Simulation summary

With G0W0@ωB97X-D3(BJ)//ωB97X-D3(BJ), we obtain for gaseous IrCp(CO)(PH3) (name: carbonyl(cyclopentadienyl)(phosphine)iridium) (remark: not checked against measurements) an EB of occupied level 13 (numbered from the HOMO, degenerate levels grouped) of 14.5 eV, an EB of occupied level 14 (numbered from the HOMO, degenerate levels grouped) of 14.8 eV, an EB of occupied level 15 (numbered from the HOMO, degenerate levels grouped) of 15.5 eV, an EB of occupied level 16 (numbered from the HOMO, degenerate levels grouped) of 17.8 eV, an EB of occupied level 17 (numbered from the HOMO, degenerate levels grouped) of 18.1 eV and an EB of occupied level 18 (numbered from the HOMO, degenerate levels grouped) of 18.2 eV.
With rev-vdW-DF2, we obtain for the band of the antisymmetric Hf-O stretch of O bonded to two Hf (one mode per cell) at the reacting site before the step (O)2HfCl2* + H2O → (O)2HfCl(OH)* + HCl (earlier: HfCl4 binds at O-H and loses Cl as HCl, then the grafted group loses Cl as HCl to another O-H) on (-111) facet of monoclinic HfO2 hydroxylated to 2.3 terminal and 2.3 bridging OH sites per nm² (supercell cross-section 1.3 nm²) an average length of the stretching bonds of 1.930 Å.